Simulation summary

PET-MAD-S 1.6 (machine-learned potential) run on MoGeO2 (R-3m, no. 166) finished: c44 = 68.66 GPa, Poisson's ratio (Voigt–Reuss–Hill average) = 0.296, vL (polycrystal) = 5.436 km s⁻¹, isotropic aggregate VS = 2.924 km s⁻¹, θD^el = 427.9 K
PET-MAD-S 1.6 (machine-learned potential) run on Hf2CSb (R-3m, no. 166) finished: c44 = 94.44 GPa, Poisson's ratio (Voigt–Reuss–Hill average) = 0.268, vL (polycrystal) = 4.421 km s⁻¹, isotropic aggregate VS = 2.490 km s⁻¹, θD^el = 319.0 K
PET-OMat-S (machine-learned potential) run on K2CsBr3 (I4/mmm, no. 139) finished: c44 = 4.02 GPa, Poisson's ratio (Voigt–Reuss–Hill average) = 0.280, vL (polycrystal) = 2.611 km s⁻¹, isotropic aggregate VS = 1.444 km s⁻¹, θD^el = 137.0 K
PET-OMat-S (machine-learned potential) run on PtNi6 (R-3) finished: c44 = 73.62 GPa, Poisson's ratio (Voigt–Reuss–Hill average) = 0.318, vL (polycrystal) = 5.349 km s⁻¹, isotropic aggregate VS = 2.763 km s⁻¹, θD^el = 407.4 K
SevenNet-l3i5 (machine-learned potential) run on MgNi4Ga3 (R-3m) finished: c44 = 15.29 GPa, Poisson's ratio (Voigt–Reuss–Hill average) = 0.437, vL (polycrystal) = 4.588 km s⁻¹, isotropic aggregate VS = 1.539 km s⁻¹, θD^el = 223.6 K
PBEsol run on ordered Hf0.8Ti0.2Zn (P4/mmm, no. 123) finished: c44 = 88.50 GPa, Poisson's ratio (Voigt–Reuss–Hill average) = 0.316, vL (polycrystal) = 4.293 km s⁻¹, isotropic aggregate VS = 2.228 km s⁻¹, θD^el = 289.9 K
PET-MAD-S 1.6 (machine-learned potential) run on AgCuHgSiS4 (I-4) finished: c44 = 28.95 GPa, Poisson's ratio (Voigt–Reuss–Hill average) = 0.356, vL (polycrystal) = 4.239 km s⁻¹, isotropic aggregate VS = 2.004 km s⁻¹, θD^el = 244.3 K
PET-OMAD-S+D3(BJ) (machine-learned potential) run on AlZnAsS (R3m, no. 160) finished: c44 = 30.25 GPa, Poisson's ratio (Voigt–Reuss–Hill average) = 0.301, vL (polycrystal) = 5.463 km s⁻¹, isotropic aggregate VS = 2.915 km s⁻¹, θD^el = 354.4 K
PET-OMat-S (machine-learned potential) run on ordered SrNi2Ge0.5Si0.5 (P-3m1, no. 164) finished: c44 = 14.49 GPa, Poisson's ratio (Voigt–Reuss–Hill average) = 0.317, vL (polycrystal) = 4.552 km s⁻¹, isotropic aggregate VS = 2.355 km s⁻¹, θD^el = 294.4 K
r2SCAN run on Cd3Se2Te (I-4m2, no. 119) finished: c44 = 20.90 GPa, Poisson's ratio (Voigt–Reuss–Hill average) = 0.361, vL (polycrystal) = 3.478 km s⁻¹, isotropic aggregate VS = 1.624 km s⁻¹, θD^el = 173.4 K
MACE-MPA-0 (machine-learned potential) run on Hf2Ti2Cr3N7 (R3m) finished: c44 = 112.6 GPa, Poisson's ratio (Voigt–Reuss–Hill average) = 0.308
PET-OMAD-S (machine-learned potential) run on CsZnAs (P4/nmm) finished: c44 = 23.22 GPa, Poisson's ratio (Voigt–Reuss–Hill average) = 0.192, vL (polycrystal) = 3.078 km s⁻¹, isotropic aggregate VS = 1.901 km s⁻¹, θD^el = 207.2 K